Calculated properties

[PBEsol] tetragonal V5B2C [I4/mcm], Va_B^{0} defect, 32-atom supercell, referenced to the pure elements: defect formation enthalpy ΔHf = 3.32 eV
[r²SCAN] triclinic Rb4CuSi2O7 [P-1], Rb_i^{0} defect, 28-atom supercell, referenced to the pure elements: defect formation enthalpy ΔHf = 0.04 eV
[r2SCAN+SOC] orthorhombic In4NP3 [Pmm2], P_N^{0} defect, 32-atom supercell, referenced to the pure elements: defect formation enthalpy ΔHf = -1.08 eV
[PBEsol] monoclinic Zr5GaSn2 [C2/c], Zr_Sn^{0} defect, 32-atom supercell, referenced to the pure elements: defect formation enthalpy ΔHf = 2.33 eV
[rSCAN] tetragonal Mg3Zr [P4/mmm], Kr_i^{0} defect, supercell of 48 atoms, under zirconium-rich conditions (remark: doubtful: it includes the strain energy of another functional's geometry): defect formation enthalpy ΔHf = 6.34 eV
[r2SCAN+rVV10] monoclinic Ca2VMnO7 [Cm], Va_O^{0} defect (site 4 of 5), 33-atom supercell, referenced to the pure elements (remark: doubtful: it includes the strain energy of another functional's geometry): defect formation enthalpy ΔHf = 2.34 eV
[LDA] trigonal Ga6SbAs5 [P31m], v_As^{0} defect (site 1 of 2), 36-atom supercell, referenced to the pure elements (remark: doubtful: it includes the strain energy of another functional's geometry): defect formation enthalpy ΔHf = 2.84 eV
[r²SCAN] monoclinic InAl2N2P [Cm], v_N^{0} defect (site 3 of 4), 36-atom supercell, referenced to the pure elements: defect formation enthalpy ΔHf = 3.62 eV
[BLYP] rhombohedral Ca2RhAl3 [R-3m], Rh_Al^{0} defect, 24-atom supercell, referenced to the pure elements (remark: doubtful: it includes the strain energy of another functional's geometry): defect formation enthalpy ΔHf = -0.90 eV
[LDA] orthorhombic Ga2Al2P3As [Cmm2], Al_As^{0} defect, 32-atom supercell, referenced to the pure elements (remark: doubtful: it includes the strain energy of another functional's geometry): defect formation enthalpy ΔHf = 3.48 eV
[SCAN+rVV10] UO2 [Fm-3m], neutral O vacancy, 24-atom cell, O-rich (remark: doubtful: it includes the strain energy of another functional's geometry): defect formation enthalpy ΔHf = 6.39 eV
[r²SCAN] Ta3NbP4 [Pmm2], neutral P vacancy (site 2 of 4), 32-atom cell, from the pure elements: defect formation enthalpy ΔHf = 4.37 eV